1. bare monoclinic-phase HfO$_{2}$ ($\bar{1}$11) substrate, surface Hf atom (bonded to 6 O, and to O of the adsorbate; 1.1 Å below the adsorbate-free surface's top heavy atom) beside intact adsorbed SiMe3(OMe), θ = 0.76 nm⁻²: r²SCAN ΔSCF on r²SCAN+rVV10 geometries (remark: its lab check passed, but had no case like this; less sure for a transition metal in a compound) core-level Hf 4f7/2 binding-energy shift (relative to the substrate's own line) 0.33 eV, initial-state part of the Hf 4f7/2 shift (relative to the substrate's own line) 0.28 eV, final-state (screening) part of the Hf 4f7/2 shift (relative to the substrate's own line) 0.05 eV